1. orthorhombic Si2TiZr (100) (Pmn2_1, #31), 3.7 Å thick film: DFT (r2SCAN) (remark: doubtful: it includes the strain energy of another functional's geometry) surface energy 1.96 J/m²
2. Pb3ZrTi2O9 (Cmm2), Al substituting for Ti, 1 in 4: DFT (r2SCAN) calculated widest gap near the Fermi level 2.548 eV, calculated gap between filled and empty levels 0.000 eV
3. aluminum nitride (AlN), C(N), 25% C doping, -0.5% biaxial strain in the (0001) plane: hybrid DFT (HSE06) calculated widest gap near the Fermi level 2.649 eV, calculated gap between filled and empty levels 0.000 eV [expt.: undoped AlN (wurtzite, P63mc): band gap = 6.02 eV (298 K)]
4. HfSiC2 (P3m1), (11-20) surface, 8.4 Å film: WC electron affinity 2.64 eV
5. Bi3SbSeTe5 (Cm), sheet, 1 layer: PBE+D3(BJ) (remark: doubtful) ionization potential 5.17 eV
6. monoclinic GeSi3Sn2 (010) (Cm, #8), hydrogen-terminated film, 4.1 Å thick: DFT (PBE) electron affinity 3.17 eV
7. monoclinic Ga8P7Sb (Cm, #8): DFT-LDA (remark: doubtful: it includes the strain energy of another functional's geometry) formation energy -0.31 eV per atom
8. tetragonal copper(II) selenide (CuSe) (P4/nmm, #129), sheet, 3-layer: r²SCAN+D3(BJ) work function 5.78 eV